We ran r2SCAN meta-GGA on the Σ3 [11̄0] symmetric tilt boundary on (112) planes in NiAl with the CsCl structure (tensile loading along the GB normal, 0 K, lateral cell constrained, 44 sites, minimum in-plane width 4.0 Å, GBs 13 Å apart, E_cut = 450 eV, strain referred to the clean bicrystal length) (remark: not fully relaxed) and found that its largest void radius at 18% strain (measured to the nearest nucleus) is 2.6 Å and its largest lateral relative displacement of neighbouring atom pairs at 18% strain is 0.7 Å.